low-density amorphous structure of InGaZnO4 at 5.24 grams per cubic centimetre, In atom (bonded to 6 O; 3.39 Å from the defect) at an O vacancy holding one H (charge -1; as H on metal; the missing O was bonded to 2 Ga and 1 Zn; nearest metals Ga at 1.4 Å, Ga at 1.4 Å, Zn at 1.9 Å, Ga at 3.8 Å and In at 3.8 Å) by r2SCAN (remark: not checked against measurements; a learned potential made the glass; metals trap two of the electrons, and in HSE06 such forms are almost never as stable as charge +1; without the cell's charged background, about 0.2 eV higher per unit of positive charge; with the core hole its sign may differ) => initial-state In 1s binding-energy shift (relative to its element's mean in the defect-free film) -0.35 eV, initial-state In 1s binding-energy shift (relative to the same atom without the defect) 0.04 eV